Computed values

In the lab, CdF2 (Fm-3m) shows a formation enthalpy of -700.4 kJ/mol (298 K, fluorine bomb calorimetry).
Task: estimate the PBEsol result for CdF2 (space group P6222).
Answer: E_f -1.89 eV atom⁻¹

Q: What does PBEsol give for Co2PtNi (space group Cmmm)?
A: The DOS within ~0.2 eV of EF is 1.110 states/eV per atom, the average electron speed at the Fermi level is 3.193 10⁵ m/s, the spin polarization near EF is -67.45 % and the largest atomic spin magnetic moment is 1.691 Bohr magnetons.

Q: What does SevenNet-l3i5 (machine-learned potential) give for SnCdZn2O4 (space group P1)?
A: The bulk modulus B is 89 GPa.

Q: What does PBE give for NaLiTa2O6 (space group R3)?
A: The average electron effective mass is 0.90 m₀.

Task: estimate the LDA+U result for SnMgO2 (space group P4mm).
Answer: calculated minimum direct energy gap 1.821 eV

Task: estimate the PBEsol result for K2LaYTe4 (space group C2/m).
Answer: E_f -1.42 eV atom⁻¹

Task: estimate the MACE-MPA-0 (machine-learned potential) result for CrFeCN (space group P3m1) (-0.8% biaxial strain in the (0001) plane) (remark: doubtful).
Answer: average volume per atom 9.1 Å3/atom

Task: estimate the HSE06@PBE result for Si2GeN4 (space group P21/m) (+2% uniaxial strain along [010]).
Answer: calculated Eg 4.98 eV

Q: What does vdW-DF give for NbWSe3Te (space group P3m1) (-2% biaxial strain in the (0001) plane)?
A: The DOS within ~0.2 eV of EF is 0.513 states/eV per atom.

Task: estimate the HSE06@PBE result for Li2TaNbO6 (space group R-3) (-1.5% uniaxial strain along [11-20]).
Answer: calculated minimum direct energy gap 4.858 eV

Q: What does MACE-MPA-0 (machine-learned potential) give for Bi2ZrWO8 (space group C2) (+2.4% biaxial strain in the (010) plane)?
A: The average volume per atom is 14.3 Å3/atom.

Q: What does PET-OMat-S+D3(BJ) (machine-learned potential) give for CsCdF3 (space group Pm-3m) (on the lattice of CsPbF3) (remark: without LO-TO splitting)?
A: The top zone-centre optical mode is 186 1/cm.

Experimentally, unstrained MnPtSn (F-43m) has a saturation moment per atom of 1.17 μB (ground state).
Q: What does PBE give for half-Heusler MnPtSn (-1% biaxial strain in the (111) plane)?
A: The magnetic moment per atom is 1.17 μ_B/atom.

Q: What does PBE give for a sheet of HfTaSe4 (+2% uniaxial strain in its plane, at right angles to a shortest lattice vector, other dimensions held)?
A: The mean nearest-neighbour distance is 2.638 Å, the separation of the outermost nuclei along the surface normal is 3.225 Å, the smallest first-neighbour distance of tantalum is 2.630 Å and the longest Ta bond length in the first coordination shell is 2.631 Å.

Task: estimate the EAM (force field) result for Cu3Al (space group P4/mmm) (-4.5% uniaxial strain along [001]).
Answer: ΔE vs. the undeformed cell 5.663 meV atom⁻¹ and stress along the uniaxial loading direction (positive for tension) -3.292 GPa

Task: estimate the GFN1-xTB (tight binding) result for AlB5N6 (space group Amm2) (at 4.5 GPa).
Answer: average electron effective mass 0.67 m₀